Calculated properties

According to hybrid DFT (HSE06), Cd substituting for Al (next to 6 Ca and 3 Mg) in CaMgAl [P-62m] (1 in 9) has a density of states within about 0.4 eV of the Fermi level of 0.528 states/eV per atom.
According to r2SCAN+rVV10, a neutral Al vacancy (V_Al) (site 3 of 4) in Al4Co2NbRu3 [P4mm] (simulation box of 40 atoms) has a density of states within about 0.4 eV of the Fermi level of 0.552 states/eV per atom, a spin polarisation near the Fermi level of 2.53 %, a net spin moment of the cell of 9.323 μB and a largest spin moment on one atom of 1.420 μB.
According to DFT (PBEsol), a neutral Nb interstitial (Nb_i) in NbSi2TaY2 [P-4m2] (simulation box of 24 atoms) has a density of states within about 0.4 eV of the Fermi level of 0.736 states/eV per atom.
At the DFT (r2SCAN) level, In4SbTe3 [I4/mmm] shows a density of states within about 0.4 eV of the Fermi level of 0.337 states/eV per atom.